First-principles data

A (01-12) slab of OZr2 (space group #164) was studied in r²SCAN, where its specific surface energy equals 1.69 J/m2.
A (01-12) slab of EuGe2-type CaSi2 (space group #164) was studied in r²SCAN, where its specific surface energy equals 0.88 J/m2.
Within r²SCAN, the (01-18) surface of HgZnS2 (space group R3m) is found to have a specific surface energy of 0.34 J/m2.
Within r²SCAN, a (221) slab of Cu2SnTh2 (space group #127) is found to have a specific surface energy of 1.26 J/m2.
Within r²SCAN, a (100) slab of N3Sc3Zr (space group #217) is found to have a specific surface energy of 1.41 J/m2.
A (11-21) slab of Al3IrSc3Si2 (space group #189) was studied in r²SCAN, where its specific surface energy equals 1.63 J/m2.
The (100) surface of Hf4PdCu (space group Cmmm) was studied in PBEsol, where its specific surface energy equals 2.06 J/m2.
A (041) slab of Se5Y (space group #63) was studied in r2SCAN+D4, where its specific surface energy equals 0.18 J/m2.
A (001) slab of HgMg2Se4Zn (space group #121) was studied in r²SCAN, where its specific surface energy equals 0.55 J/m2.
The (110) surface of NaAg3O2 (space group Ibam) was studied in r²SCAN, where its specific surface energy equals 0.62 J/m2.
The (001) surface of NbIBr2Cl (space group Immm) was studied in r2SCAN+rVV10, where its specific surface energy equals 0.13 J/m2.
A (01-12) slab of calcite-type BO3Ti (space group #167) was studied in r²SCAN, where its specific surface energy equals 1.08 J/m2.
Within r2SCAN+rVV10, a (10-12) slab of epsilon-InSe (remark: may be polar) is found to have a specific surface energy of 0.68 J/m2.
The (001) surface of VPd6Al (space group P4/mmm) was studied in PBEsol, where its specific surface energy equals 1.88 J/m2.
A (0001) slab of AlB (space group #160) was studied in r²SCAN, where its specific surface energy equals 0.77 J/m2.
The (0001) surface of Sm6SbO12 (space group R-3) was studied in r²SCAN, where its specific surface energy equals 0.94 J/m2.
Within r²SCAN, a (11-20) slab of Co8Hf2NbSc (space group #160) is found to have a specific surface energy of 2.51 J/m2.
A (11-5) slab of SbSe2 (space group #12) was studied in r²SCAN, where its specific surface energy equals 0.26 J/m2.
Within r²SCAN, a (11-23) slab of Rh3Sr2Zn (space group #166) is found to have a specific surface energy of 1.09 J/m2.
Within r²SCAN, the (100) surface of BiMnO3 (space group Pnma) is found to have a specific surface energy of 0.69 J/m2.
Within r²SCAN, a (170) slab of CuHf2Si4 (space group #63) is found to have a specific surface energy of 1.75 J/m2.
Within r²SCAN, a (110) slab of Se4Sn3Sr (space group #65) is found to have a specific surface energy of 0.18 J/m2.
Within r2SCAN+rVV10, a (010) slab of AgGe2Te3 (space group #71) is found to have a specific surface energy of 0.42 J/m2.
Within r²SCAN, the (11-1) surface of Lu2O2(O2) (space group C2/m) is found to have a specific surface energy of 1.07 J/m2.
Within r²SCAN, the (103) surface of chalcopyrite CdSnP2 (space group I-42d) is found to have a specific surface energy of 0.74 J/m2.
Within r²SCAN, a (301) slab of Ga2MgY2 (space group #127) is found to have a specific surface energy of 1.27 J/m2.
A (11-23) slab of BaO6TeV (space group #163) was studied in r²SCAN (remark: perhaps lowered by a distortion), where its specific surface energy equals 0.61 J/m2.
The (310) surface of V8Sn (space group I4/mmm) was studied in r2SCAN+rVV10, where its specific surface energy equals 2.66 J/m2.
A (211) slab of Ba6NiSr2 (space group #225) was studied in r²SCAN (remark: perhaps lowered by a distortion), where its specific surface energy equals 0.35 J/m2.
Within r²SCAN, a (20-1) slab of Hf3Si3Zn (space group #12) is found to have a specific surface energy of 1.52 J/m2.
Within r²SCAN, a (100) slab of Cu4YZn8 (space group #139) is found to have a specific surface energy of 1.29 J/m2.
A (001) slab of Mn5O8 (space group #12) was studied in r²SCAN (remark: perhaps lowered by a distortion), where its specific surface energy equals 1.13 J/m2.